Calculated properties

TASK gives a vacant N site near the interface of SiO2 on both polar faces of GaN (d = 0.7 Å from interface 2 into GaN, (000-1) N-face of GaN abutting SiO2, NN: 3 Ga + 1 Si) (remark: one site in one model; one charge is only metastable; the defect moves or rebonds away from this site; the same calculation in HSE06 missed its lab check) a transition level above valence band of GaN (+2/+1) of -0.02 eV, a transition level above valence band of GaN (+1/0) of 4.03 eV and a transition level above valence band of GaN (+1/-1) of 3.25 eV.
r²SCAN predicts that an N dangling bond (backed by two Si) near the interface of Si3N4 on GaN(1-100) (depth in a-Si3N4 = 3.4 Å, relative to interface 2) (remark: one site in one model; the glass itself may hold the carrier; the same calculation in HSE06 missed its lab check) has a transition level above valence band of GaN (0/-1) of 1.75 eV.
r²SCAN gives N on O's site near the interface of Al2O3 on GaN(0001) (1.8 Å into the amorphous Al2O3 from interface 2, the N face, (000-1), of GaN against Al2O3, at a site bonded to 3 Al) (remark: one site in one model; one charge is only metastable; the glass itself may hold the carrier; the same calculation in HSE06 missed its lab check) a transition level above valence band of GaN (+1/0) of -0.21 eV.
r²SCAN gives an O vacancy near the interface of Al2SiO5 on GaN(0001) (3.3 Å into the amorphous Al2SiO5 from interface 2, the N face, (000-1), of GaN against Al2SiO5, at a site bonded to 1 Al + 1 Si) (remark: one site in one model; one charge is only metastable; a nearby site is lower; a lower state of another sort isn't counted; includes a wider rearrangement of the stack; a lower structure may be missing; the same calculation in HSE06 missed its lab check) a transition level above valence band of GaN (+2/+1) of 2.79 eV.